Computed values

Calculations on Ba3Al2Si3 (P-62m) (temperature: 800) with PET-MAD yield a spread in axial thermal expansivity (largest minus smallest) from 300 to 800 K, by molecular dynamics with a foundation-model potential of 10.6 ppm/K.